First-principles data

DFT (r2SCAN) run on Ag₂AuBi (P6̄m2) finished: calculated band-gap energy = 0.00 eV